[PET-OMAD-S+D3(BJ) (machine-learned potential)] H (hydrogen) [No. 65], [010], [100] shear strain component = +2.25% (remark: doubtful: it relaxed to a cell whose proportions differ from the given one's by over 8%): energy difference ΔE with respect to the unstrained lattice = 0.012 meV atom⁻¹, τ = 0.023 GPa